Calculated properties

According to r2SCAN, orthorhombic ZrNiCd (Cmcm) has a resistivity–mean free path product along the worst axis of 68.3 ×10⁻¹⁶ Ω m².
At the r2SCAN level, Y2ScGa2 (C2/m) shows a resistivity–mean free path product along the worst axis of 55.2 ×10⁻¹⁶ Ω m² and a current spin polarisation P of 31 %.
At the r2SCAN level, orthorhombic YHf3Ir2 (Pmc21) shows a resistivity–mean free path product along the worst axis of 29.5 ×10⁻¹⁶ Ω m².
According to r2SCAN, monoclinic Rh3AuGe4 (Pm) has a resistivity–mean free path product along the worst axis of 48.8 ×10⁻¹⁶ Ω m².
At the r2SCAN level, orthorhombic Eu3Ga5 (Cmcm) shows a resistivity–mean free path product along the worst axis of 93.5 ×10⁻¹⁶ Ω m².
According to r2SCAN, tetragonal V3Cr2Al (P4/mmm) has a resistivity–mean free path product along the worst axis of 163 ×10⁻¹⁶ Ω m².
According to r2SCAN, Ti2Rh5Si (Pbam) has a resistivity–mean free path product along the worst axis of 41.2 ×10⁻¹⁶ Ω m².
According to r2SCAN, monoclinic Rh4Sn3As (Pm) has a resistivity–mean free path product along the worst axis of 38.2 ×10⁻¹⁶ Ω m².
At the r2SCAN level, monoclinic Ba2Co2P2N (C2/m) shows a resistivity–mean free path product along the worst axis of 276 ×10⁻¹⁶ Ω m².
At the r2SCAN level, MoNi2Pd (P4/mmm) shows a resistivity–mean free path product along the worst axis of 9.32 ×10⁻¹⁶ Ω m².
At the r2SCAN level, tetragonal La3YCu4 (P4/mmm) shows a resistivity–mean free path product along the worst axis of 16.8 ×10⁻¹⁶ Ω m².
According to r2SCAN, orthorhombic SrPdCu2Si (Imm2) has a resistivity–mean free path product along the worst axis of 19.4 ×10⁻¹⁶ Ω m².